EuGa₂ (space group Immm, #71) was studied in DFT (r2SCAN), where its bulk modulus equals 48 GPa. PbO₂ (space group Pnma, #62) was studied in r2SCAN+rVV10, where its bulk modulus equals 52 GPa. Experiment gives PbO2 (Pnma) a bulk modulus of 225 GPa (PbCl2 type). Within DFT-PBE, RuVO4 (space group Cmmm) is found to have a bulk modulus of 244 GPa. CsCl-type TiBe was studied in DFT (r2SCAN), where its bulk modulus equals 130 GPa.